Computed values

amorphous HfO2 with 6.7×10¹⁴ OH/cm², reaction C2H6ClOSi* + H* → C2H7ClOSi at a full inhibitor layer of dichlorodimethylsilane (bound by SiMe2Cl2 + H* → SiC2H6Cl* + HCl; 3.3 per nm²), 1.19 nm² cell by transition-state theory on rev-vdW-DF2//r2SCAN+rVV10 (remark: r2SCAN+rVV10 missed its lab check on layers' densities and losses; one patch of a glass that a learned potential made; the loss may only thin the layer; the saddle may be that of another motion) → common logarithm of the net per-site reaction rate in s⁻¹ at 150 °C, competition from other reactions ignored 5.5, common logarithm of the net per-site reaction rate in s⁻¹ at 250 °C, competition from other reactions ignored 7.8, common logarithm of the net per-site reaction rate in s⁻¹ at 350 °C, competition from other reactions ignored 8.9, common logarithm of the net per-site reaction rate in s⁻¹ at 450 °C, competition from other reactions ignored 9.6
TiN (100), bare, reaction Cu(dmap)2 → C10H23CuN2O2* + H* (by C-H scission, with the H going to the surface's N; Cu(dmap)2 = bis(1-dimethylamino-2-propoxo)copper), 1.78 nm² cell, gas at 10 Pa by transition-state theory on optB88-vdW//r2SCAN+rVV10 (remark: r2SCAN+rVV10 missed its lab check on sticking probabilities; the adsorbed molecule has a nearly broken bond; the product can fall back, so it assumes a further step that takes 1 s; with estimated vibrations) → common logarithm of the net per-site reaction rate in s⁻¹ at 150 °C, competition from other reactions ignored -16.0, common logarithm of the net per-site reaction rate in s⁻¹ at 250 °C, competition from other reactions ignored -12.9, common logarithm of the net per-site reaction rate in s⁻¹ at 350 °C, competition from other reactions ignored -10.8, common logarithm of the net per-site reaction rate in s⁻¹ at 450 °C, competition from other reactions ignored -9.3
bare W(110), reaction C4H12NSi* → CH3* + C3H9NSi* at a full inhibitor layer of bis(dimethylamino)dimethylsilane (bound by SiMe2(NMe2)2 → SiC4H12N* + C2H6N*; 1.3 per nm²), 1.48 nm² cell by RPBE//r2SCAN+rVV10 (remark: r2SCAN+rVV10 missed its lab check on layers' densities and losses) → activation barrier 0.79 eV
amorphous SiO2 with 4.1 OH per nm², reaction Ir(MeCp)(chd) → Ir(MeCp)* + chd (Ir(MeCp)(chd) = (1,3-cyclohexadiene)(methylcyclopentadienyl)iridium), 1.45 nm² cell by r2SCAN+rVV10 (remark: one patch of a glass that a learned potential made; the slab has a lower form) → dTS(Ir–O) of the bond formed in the reaction 4.14 Å, smallest of the 4 scissile iridium–carbon bond distances at the transition state 2.08 Å, longest iridium–carbon distance in the transition state among the 4 such bonds broken in the reaction 3.43 Å, lower bound on the saddle-point imaginary frequency 93 1/cm
pristine Ru(0001), reaction Ru(tmm)(CO)3 → Ru(tmm)(CO)2* + CO* (Ru(tmm)(CO)3 = tricarbonyl(trimethylenemethane)ruthenium) at a full inhibitor layer of diethyl disulfide (bound by Et2S2 → 2 C2H5S*; 2.5 per nm²), 1.57 nm² cell, gas at 10 Pa by transition-state theory on rev-vdW-DF2//r2SCAN+rVV10 (remark: not checked against measurements; from a constrained structure, not a true saddle; the inhibitors move aside, over an unknown barrier; the top may be a constrained point on the way into the layer; with estimated vibrations) → Arrhenius activation energy at 250 °C, relative to the adsorbed state 1.01 eV, log10 of the first-order rate constant for reaction of the adsorbed species, in s⁻¹, at 250 °C 2.7, lg(k_rev/s⁻¹), T = 250 °C -1.7, log₁₀ of the forward reaction rate per surface site (s⁻¹) at 250 °C, back reaction ignored -8.4